Computed values

orthorhombic FeMo3O6 (space group #45); r2SCAN+U; K_0 178 GPa
triclinic Pb3ZrO5 (space group #2); r2SCAN+rVV10; enthalpy of formation -2.07 eV atom⁻¹
hexagonal Pt4CuIn4 (space group #187); r²SCAN; total magnetic moment per atom 0.00 μB/atom
hexagonal TiCu3Au2 (space group #194); r²SCAN (remark: the magnetic order is undecided); site magnetic moment (max.) 0.53 Bohr magnetons; magnetization 0.10 T; absolute spin polarisation at the Fermi level 25 %; E(lowest non-FM order) − E(FM) 2 meV per magnetic atom
orthorhombic Sr3Al2S6 (space group #55); r²SCAN; total magnetic moment per atom 0.00 μB/atom
cubic LiBaLaIrO6 (space group #216); r²SCAN; mass of O2 liberated in step 1 per unit mass of starting material 0.9 %
rhombohedral MnCuP (space group #166); r²SCAN; total magnetic moment per atom 0.00 μB/atom
cubic TiW3Mn4 (space group #229); r²SCAN; K_0 286 GPa